We ran rev-vdW-DF2 on the reaction TaH(Cp)* → TaH* + (Cp)* on Si-terminated TaSi2(10-12) and found that its TS Ta···C distance (bond cleavage) is 2.71 Å, its ν‡ (magnitude of the imaginary frequency, fixed slab) is 18 1/cm, its net Bader charge of the adsorbate at the transition state is -0.07 e and its zero-point energy correction to the forward activation energy is -0.12 eV.